compound; system; functional; remark; result
non-crystalline In-Zn oxide of metal composition In:Zn = 1:5; "Zn atom (bonded to 4 O; 3.40 Å from the defect) at an O vacancy (charge 0; the missing O was bonded to 4 Zn; nearest metals Zn at 1.6 Å, Zn at 1.7 Å, Zn at 1.8 Å, Zn at 2.5 Å and In at 3.0 Å)"; DFT-r2SCAN; "not checked against measurements; a learned potential made the glass; it may ionize in a larger cell; with the core hole its sign may differ"; "initial-state Zn 1s core-level binding energy shift relative to the Zn average in the defect-free film 0.31 eV; Zn 1s BE shift (initial state only, same atom, defective minus pristine) 0.09 eV"
non-crystalline Ga-Zn oxide of metal composition Ga:Zn = 1:5; "Zn atom (bonded to 4 O; 3.09 Å from the defect) at interstitial H (charge -1; as H on metal; nearest metals Zn at 1.6 Å, Zn at 1.7 Å, Zn at 2.8 Å, Zn at 3.1 Å and Zn at 3.2 Å)"; DFT-r2SCAN; "not checked against measurements; a learned potential made the glass; usually not the lowest form at this charge; includes a lasting rearrangement of the glass; without the cell's charged background, about 0.2 eV higher per unit of positive charge; with the core hole its sign may differ"; "initial-state Zn 1s core-level binding energy shift relative to the Zn average in the defect-free film -0.07 eV; Zn 1s BE shift (initial state only, same atom, defective minus pristine) 0.07 eV"
non-crystalline In–Ga–Zn oxide with [In]:[Ga]:[Zn] = 1:1:4; "Zn atom (bonded to 4 O; 4.00 Å from the defect) at an O vacancy with one H 4.2 Å away (charge -1; as H on metal; the missing O was bonded to 1 In and 3 Zn; the metals nearest to the vacant site are Ga at 1.5 Å, In at 1.8 Å, Zn at 2.5 Å, Zn at 2.6 Å and Zn at 3.3 Å)"; DFT-r2SCAN; "not checked against measurements; a learned potential made the glass; metals trap two of the electrons, and in HSE06 such forms are almost never as stable as charge +1; without the cell's charged background, about 0.2 eV higher per unit of positive charge; with the core hole its sign may differ"; "initial-state Zn 1s core-level binding energy shift relative to the Zn average in the defect-free film 0.20 eV; Zn 1s BE shift (initial state only, same atom, defective minus pristine) -0.12 eV"
non-crystalline In-Zn oxide of metal composition In:Zn = 1:2; "Zn atom (bonded to 4 O; 2.62 Å from the defect) at interstitial H (charge -1; as a hydroxyl; nearest metals Zn at 2.5 Å, Zn at 2.6 Å, Zn at 2.6 Å, In at 2.7 Å and In at 2.7 Å)"; DFT-r2SCAN; "not checked against measurements; a learned potential made the glass; it may ionize in a larger cell; metals trap two of the electrons, and in HSE06 such forms are almost never as stable as charge +1; includes a lasting rearrangement of the glass; without the cell's charged background, about 0.2 eV higher per unit of positive charge; with the core hole its sign may differ"; "initial-state Zn 1s core-level binding energy shift relative to the Zn average in the defect-free film -0.07 eV; Zn 1s BE shift (initial state only, same atom, defective minus pristine) 0.21 eV"
non-crystalline In-Zn oxide of metal composition In:Zn = 1:1; "Zn atom (bonded to 4 O; 3.62 Å from the defect) at an O vacancy holding two H (charge +2; as one H on metal and a hydroxyl; the missing O was bonded to 3 In and 1 Zn; nearest metals Zn at 1.8 Å, In at 2.2 Å, In at 2.3 Å, In at 2.8 Å and In at 3.0 Å)"; DFT-r2SCAN; "not checked against measurements; a learned potential made the glass; without the cell's charged background, about 0.2 eV higher per unit of positive charge; with the core hole its sign may differ"; "initial-state Zn 1s core-level binding energy shift relative to the Zn average in the defect-free film 0.38 eV; Zn 1s BE shift (initial state only, same atom, defective minus pristine) 0.07 eV"
non-crystalline In-Zn oxide of metal composition In:Zn = 1:3; "Zn atom (bonded to 4 O; to 5 O without the defect; 3.95 Å from the defect) at an O vacancy (charge +2; the missing O was bonded to 4 Zn; nearest metals Zn at 1.9 Å, Zn at 2.1 Å, Zn at 2.4 Å, Zn at 2.9 Å and Zn at 2.9 Å)"; DFT-r2SCAN; "not checked against measurements; a learned potential made the glass; without the cell's charged background, about 0.2 eV higher per unit of positive charge; with the core hole its sign may differ"; "initial-state Zn 1s core-level binding energy shift relative to the Zn average in the defect-free film 0.02 eV; Zn 1s BE shift (initial state only, same atom, defective minus pristine) 0.09 eV"
non-crystalline In-Zn oxide of metal composition In:Zn = 5:1; "Zn atom (bonded to 4 O; 3.16 Å from the defect) at interstitial H (charge -1; as H on metal; nearest metals Zn at 1.7 Å, In at 2.0 Å, Zn at 2.5 Å, Zn at 3.2 Å and In at 3.3 Å)"; DFT-r2SCAN; "not checked against measurements; a learned potential made the glass; usually not the lowest form at this charge; without the cell's charged background, about 0.2 eV higher per unit of positive charge; with the core hole its sign may differ"; "initial-state Zn 1s core-level binding energy shift relative to the Zn average in the defect-free film -0.09 eV; Zn 1s BE shift (initial state only, same atom, defective minus pristine) -0.09 eV"
non-crystalline Ga-Zn oxide of metal composition Ga:Zn = 1:1; "Zn atom (neighbours O at 1.87, 1.96, 1.99 and 1.99 Å; nearest metal Zn at 2.84 Å), non-defective cell, melt-quench realization 6"; DFT-r2SCAN; "not checked against measurements; a learned potential made the glass"; initial-state Zn 1s core-level binding energy shift relative to the Zn average in the defect-free film 0.23 eV
amorphous Ga-Zn oxide (Ga:Zn = 2:1); "Zn atom (neighbours O at 1.87, 1.91, 1.94 and 2.14 Å; nearest metal Ga at 2.76 Å), defect-free, quenched sample 4"; DFT-r2SCAN; "not checked against measurements; a learned potential made the glass"; initial-state Zn 1s core-level binding energy shift relative to the Zn average in the defect-free film 0.33 eV